Relaxed structures from a DFT study of C2H4 adsorbed on Al/Cu-terminated η2-CuAl(001) (axes b < c < a)

They can include metastable forms and reference structures, such as a clean host or a free molecule. Learned potentials proposed many of the starting structures, and made any amorphous part.

A slab (Al60C2Cu55H4), relaxed in rev-vdW-DF2 with the first 80 atoms held:
121
Lattice="11.861 0 0 -5.7262 10.3872 0 0 0 27.5" pbc="T T F"
Al 3.222 1.439 6
Cu 5.719 1.651 6.026
Al -0.295 3.516 6
Cu 2.202 3.728 6.026
Al 8.048 5.594 6
Cu -1.315 5.806 6.026
Al 4.531 7.671 6
Cu 7.028 7.883 6.026
Al 1.013 9.749 6
Cu 3.511 9.961 6.026
Al 8.217 1.863 6.053
Al 4.699 3.94 6.053
Al 1.182 6.018 6.053
Al -2.335 8.095 6.053
Al 6.008 10.173 6.053
Cu 1.074 1.818 7.314
Cu 9.417 3.895 7.314
Cu 5.9 5.973 7.314
Cu 2.382 8.05 7.314
Cu -1.135 10.128 7.314
Cu 10.333 1.429 7.399
Cu 6.815 3.507 7.399
Cu 3.298 5.584 7.399
Cu -0.219 7.662 7.399
Cu -3.737 9.739 7.399
Al 5.745 1.694 8.638
Al 2.228 3.772 8.638
Al -1.29 5.849 8.638
Al 7.054 7.926 8.638
Al 3.536 10.004 8.638
Al 2.954 0.985 8.86
Al -0.563 3.063 8.86
Al 7.78 5.14 8.86
Al 4.263 7.217 8.86
Al 0.745 9.295 8.86
Al 0.163 0.276 9.083
Al 8.507 2.353 9.083
Al 4.989 4.431 9.083
Al 1.472 6.508 9.083
Al -2.046 8.586 9.083
Cu 7.436 0.541 10.321
Cu 3.919 2.618 10.321
Cu 0.401 4.696 10.321
Cu -3.116 6.773 10.321
Cu 5.227 8.851 10.321
Cu 4.834 0.152 10.406
Cu 1.317 2.229 10.406
Cu -2.201 4.307 10.406
Cu 6.143 6.384 10.406
Cu 2.625 8.462 10.406
Al 9.552 0.107 11.668
Cu 0.189 0.319 11.694
Al 2.686 0.531 11.72
Al 6.035 2.185 11.668
Cu 8.532 2.397 11.694
Al -0.832 2.608 11.72
Al 2.517 4.262 11.668
Cu 5.015 4.474 11.694
Al 7.512 4.686 11.72
Al -1 6.34 11.668
Cu 1.497 6.551 11.694
Al 3.995 6.763 11.72
Al -4.518 8.417 11.668
Cu -2.02 8.629 11.694
Al 0.477 8.841 11.72
Cu 7.404 0.486 12.982
Cu 3.886 2.564 12.982
Cu 0.369 4.641 12.982
Cu -3.148 6.718 12.982
Cu 5.195 8.796 12.982
Cu 4.802 0.097 13.067
Cu 1.284 2.175 13.067
Cu -2.233 4.252 13.067
Cu 6.111 6.33 13.067
Cu 2.593 8.407 13.067
Al 0.214 0.362 14.305
Al 8.557 2.44 14.305
Al 5.04 4.517 14.305
Al 1.523 6.595 14.305
Al -1.995 8.672 14.305
Al 5.804 1.768 14.517
Al -1.248 5.916 14.526
Al 7.095 7.99 14.529
Al 3.581 10.07 14.53
Al 2.216 3.793 14.608
Al 2.999 0.995 14.722
Al -0.577 3.123 14.741
Al 4.296 7.266 14.731
Al 7.801 5.182 14.753
Al 0.775 9.341 14.752
Cu 4.139 3.025 16.048
Cu 3.26 5.444 15.997
Cu 10.258 1.289 16.072
Cu 6.685 3.395 16.092
Cu -0.303 7.52 16.065
Cu -3.829 9.595 16.07
Cu 7.69 0.977 16.167
Cu 0.684 5.118 16.18
Cu -2.873 7.196 16.172
Cu 5.498 9.292 16.184
Al 0.63 1.057 17.116
Al 8.916 3.062 17.108
Al 1.901 7.188 17.105
Al -1.631 9.3 17.112
Cu 3.053 1.147 17.203
Cu -0.447 3.231 17.238
Cu 4.338 7.351 17.214
Al 5.503 1.34 17.283
Cu 7.838 5.264 17.256
Al -1.515 5.456 17.299
Al 6.758 7.428 17.253
Cu 0.834 9.447 17.252
Al 3.309 9.605 17.293
Al 2.13 3.525 17.642
Al 5.243 4.944 17.607
C 2.93 4.236 19.356
C 4.464 4.294 19.355
H 4.883 3.282 19.515
H 2.506 5.253 19.465
H 2.54 3.644 20.205
H 4.848 4.921 20.181

A slab (Al60C2Cu55H4), relaxed in rev-vdW-DF2 with the first 80 atoms held:
121
Lattice="11.861 0 0 -5.7262 10.3872 0 0 0 27.5" pbc="T T F"
Al 3.222 1.439 6
Cu 5.719 1.651 6.026
Al -0.295 3.516 6
Cu 2.202 3.728 6.026
Al 8.048 5.594 6
Cu -1.315 5.806 6.026
Al 4.531 7.671 6
Cu 7.028 7.883 6.026
Al 1.013 9.749 6
Cu 3.511 9.961 6.026
Al 8.217 1.863 6.053
Al 4.699 3.94 6.053
Al 1.182 6.018 6.053
Al -2.335 8.095 6.053
Al 6.008 10.173 6.053
Cu 1.074 1.818 7.314
Cu 9.417 3.895 7.314
Cu 5.9 5.973 7.314
Cu 2.382 8.05 7.314
Cu -1.135 10.128 7.314
Cu 10.333 1.429 7.399
Cu 6.815 3.507 7.399
Cu 3.298 5.584 7.399
Cu -0.219 7.662 7.399
Cu -3.737 9.739 7.399
Al 5.745 1.694 8.638
Al 2.228 3.772 8.638
Al -1.29 5.849 8.638
Al 7.054 7.926 8.638
Al 3.536 10.004 8.638
Al 2.954 0.985 8.86
Al -0.563 3.063 8.86
Al 7.78 5.14 8.86
Al 4.263 7.217 8.86
Al 0.745 9.295 8.86
Al 0.163 0.276 9.083
Al 8.507 2.353 9.083
Al 4.989 4.431 9.083
Al 1.472 6.508 9.083
Al -2.046 8.586 9.083
Cu 7.436 0.541 10.321
Cu 3.919 2.618 10.321
Cu 0.401 4.696 10.321
Cu -3.116 6.773 10.321
Cu 5.227 8.851 10.321
Cu 4.834 0.152 10.406
Cu 1.317 2.229 10.406
Cu -2.201 4.307 10.406
Cu 6.143 6.384 10.406
Cu 2.625 8.462 10.406
Al 9.552 0.107 11.668
Cu 0.189 0.319 11.694
Al 2.686 0.531 11.72
Al 6.035 2.185 11.668
Cu 8.532 2.397 11.694
Al -0.832 2.608 11.72
Al 2.517 4.262 11.668
Cu 5.015 4.474 11.694
Al 7.512 4.686 11.72
Al -1 6.34 11.668
Cu 1.497 6.551 11.694
Al 3.995 6.763 11.72
Al -4.518 8.417 11.668
Cu -2.02 8.629 11.694
Al 0.477 8.841 11.72
Cu 7.404 0.486 12.982
Cu 3.886 2.564 12.982
Cu 0.369 4.641 12.982
Cu -3.148 6.718 12.982
Cu 5.195 8.796 12.982
Cu 4.802 0.097 13.067
Cu 1.284 2.175 13.067
Cu -2.233 4.252 13.067
Cu 6.111 6.33 13.067
Cu 2.593 8.407 13.067
Al 0.214 0.362 14.305
Al 8.557 2.44 14.305
Al 5.04 4.517 14.305
Al 1.523 6.595 14.305
Al -1.995 8.672 14.305
Al 5.788 1.768 14.529
Al 2.272 3.847 14.528
Al -1.25 5.915 14.526
Al 7.089 7.986 14.535
Al 3.574 10.07 14.526
Al 2.987 1.042 14.769
Al -0.53 3.113 14.758
Al 7.814 5.184 14.751
Al 4.285 7.267 14.751
Al 0.774 9.348 14.758
Cu 10.25 1.288 16.066
Cu 6.704 3.389 16.093
Cu 3.249 5.429 16.096
Cu -0.303 7.52 16.066
Cu -3.82 9.598 16.074
Cu 7.694 0.981 16.183
Cu 4.177 3.053 16.171
Cu 0.663 5.134 16.183
Cu -2.863 7.21 16.171
Cu 5.487 9.283 16.17
Al 0.579 0.984 17.127
Al 8.922 3.073 17.104
Al 1.901 7.219 17.106
Al -1.625 9.293 17.125
Cu 3.043 1.136 17.283
Al 5.507 1.287 17.28
Cu -0.481 3.217 17.264
Al 1.984 3.364 17.276
Cu 7.866 5.292 17.255
Al -1.526 5.463 17.303
Cu 4.354 7.365 17.255
Al 6.796 7.492 17.284
Cu 0.841 9.442 17.263
Al 3.313 9.61 17.304
Al 5.373 5.078 17.403
H 5.84 3.251 19.589
H 3.628 4.399 19.583
C 5.763 4.331 19.731
C 4.555 4.96 19.725
H 6.686 4.862 19.972
H 4.458 6.02 19.963
